orthorhombic Rh2CoCu2Al5(010) surface (space group Amm2), 6.3 Å thin film / DFT (PBEsol) / WF: 4.8 eV
orthorhombic Mn2ZrWO8(100) surface (space group Cmmm), 9.7 Å thin film / GAM (remark: not the ground state) / WF: 5.8 eV